Computed values

| Formula | System | Theory | Remark | Average bond length for the stretching mode [Å] |
|---|---|---|---|---|
| SiO₂(101) (α-cristobalite, 4.9 single silanols/nm²) | band of the Ru-C stretch of CH bonded to two C and Ru (2 modes per cell) at the reacting site before the step O-Ru(EtCp)* + N2H4 → O-Ru(NHNH2)* + EtCpH (earlier: Ru(EtCp)(dmpd) binds at O-H and loses dmpd as Hdmpd; dmpd = 2,4-dimethylpentadienyl), 1.6 nm² cell | PBEsol | another conformer than in r2SCAN+rVV10 | 2.091 |